First-principles data

Formula & System & Theory & Remark & Result \\
\hline
low-density amorphous InGaZnO4 (4.75 g/cm³) & In atom (bonded to 5 O; to 6 O without the defect; 2.42 Å from the defect) at an O vacancy (charge 0; the missing O was bonded to 2 In and 1 Ga; nearest metals Ga at 1.9 Å, In at 1.9 Å, In at 2.4 Å, Zn at 3.3 Å and Zn at 3.4 Å) & LAK on r2SCAN geometries & such values missed their lab check, which had only other elements; a learned potential made the glass; the structure isn't a minimum in HSE06 & indium-115 quadrupolar coupling C_Q 180 MHz \\
In-Ga-Zn oxide (amorphous, 1:3:2 metal atomic ratio) & In atom (with a share of the trapped electrons; neighbours O at 2.07, 2.20, 2.28 and 2.44 Å; nearest metal Ga at 2.57 Å; 2.84 Å from the defect) at interstitial H (charge -1; as a hydroxyl; nearest metals Ga at 2.4 Å, Ga at 2.5 Å, Zn at 2.6 Å, Zn at 2.7 Å and In at 2.8 Å) & HSE06 on r2SCAN geometries & such values missed their lab check, which had only other elements; a learned potential made the glass; metals trap two of the electrons, and in HSE06 such forms are almost never as stable as charge +1 & indium-115 quadrupolar coupling C_Q -539 MHz; asymmetry parameter η of the electric field gradient tensor 0.12 \\
glassy In2O3 & In atom (bonded to 6 O; to 5 O without the defect; 3.70 Å from the defect) at an O vacancy holding two H (charge +2; as one H on metal and a hydroxyl; the missing O was bonded to 4 In; nearest metals In at 1.9 Å, In at 2.2 Å, In at 2.3 Å, In at 2.5 Å and In at 3.7 Å) & HSE06 on r2SCAN geometries & such values missed their lab check, which had only other elements; a learned potential made the glass & indium-115 quadrupolar coupling C_Q -336 MHz \\